Calculated properties

| compound | space group | theory | density of states within about 0.2 eV of the Fermi energy [states/eV per atom] |
|---|---|---|---|
| WIrNi2Ge2 | P4mm | HISS | 0.424 |